Ba$_{2}$Cu$_{2}$ZrSe$_{5}$ (C2/m) was studied in HSE, where its calculated lowest direct bandgap equals 0.99 eV, its density equals 5.82 g cm⁻³ and its formation energy with respect to competing phases equals -5 meV per atom. Within r2SCAN+rVV10, cubic perovskite BaSnO$_{3}$ is found to have a net magnetic moment μ of 0.00 μB per atom. Zr3SnO8 (I-42m) was studied in HSE, where its net magnetic moment μ equals 0.00 μB per atom. Rb3NaTe2 (Pmn21) was studied in HSE, where its net magnetic moment μ equals 0.00 μB per atom. BaCdF$_{4}$ (Cmc2$_{1}$) was studied in r2SCAN+rVV10, where its calculated bandgap energy equals 4.52 eV. NiPd$_{2}$Te$_{2}$ (Ibam) was studied in r2SCAN, harmonic, where its maximum phonon frequency (r2SCAN) equals 261 cm^-1, its min. cell-doubling phonon freq. (r2SCAN, imaginary as negative) equals 39 cm^-1, its upper-to-lower edge frequency ratio of the lowest phonon band gap (r2SCAN, 1 if no gap) equals 1, its 1D u$_{rms}$(Te) at 0 K (r2SCAN) equals 0.0369 Å, its Te phonon band center from r2SCAN equals 122 cm^-1 and its Te-sublattice mean force constant at the r2SCAN level equals 131 N/m. Na$_{2}$Tl$_{3}$Cd$_{2}$Te$_{5}$ (C2/m) was studied in r2SCAN+rVV10, where its net magnetic moment μ equals 0.00 μB per atom. K2TeS3 (P21/c) was studied in r²SCAN, where its ΔH$_{f}$ equals -0.89 eV per atom. Within Boltzmann equation in PET-MAD, on a structure that the potential relaxed and DFT didn't, BaTa$_{4}$O$_{6}$ (P4/mmm) (temperature: 300) is found to have an avg. phonon linewidth/frequency (300 K, BTE, ML potential) of 0.63 %, a relative coherence contribution to the lattice thermal conductivity at room temperature (BTE, machine-learned potential) of 1.33 %, a relative contribution of four-phonon processes to the scattering of heat-carrying modes at room temperature, from the Boltzmann transport equation with a machine-learned potential of 9.0 % and a MFP below which phonons contribute 50% of κ$_{lat}$ at room temperature (ML potential, BTE) of 30.3 nm. Within HSE, CrAsO4 (Pnma) is found to have a calculated bandgap energy of 4.26 eV. Within r²SCAN, ordered Hg$_{0.5}$Zn$_{0.5}$S (R3m) is found to have an incompressibility of 66 GPa. CaHgO$_{2}$ (R$\bar{3}$m) was studied in Boltzmann equation in the hybrid HSE06, where its wave-like tunneling fraction of κ$_{L}$ at room temperature from the Boltzmann transport equation with HSE06 equals 1.23 %, its lattice thermal conductivity anisotropy κ$_{max}$/κ$_{min}$ at room temperature (HSE06) equals 1.58, its HSE06 lattice thermal conductivity along the least conductive direction at room temperature equals 11.64 W m-1 K-1, its mean fractional phonon linewidth ⟨Γ/ω⟩ at room temperature from HSE06 equals 2.1 % and its average κ$_{L}$ at room temperature (HSE06, BTE) equals 13.90 W m-1 K-1. Ti$_{3}$WMo$_{2}$B$_{4}$ (Amm2) was studied in r²SCAN, where its ΔH$_{f}$ equals -0.72 eV per atom. Within r²SCAN, PbCu$_{2}$FeTe$_{4}$ (I$\bar{4}$2m) is found to have a net magnetic moment μ of 0.00 μB per atom. a Ca$_{2}$TaMoO$_{6}$(112) slab (P2$_{1}$/c) was studied in r2SCAN+U, where its γ$_{surf}$ equals 1.54 J/m2. BaPd$_{2}$Cd (Pmmn) was studied in r2SCAN+rVV10, where its net magnetic moment μ equals 0.00 μB per atom.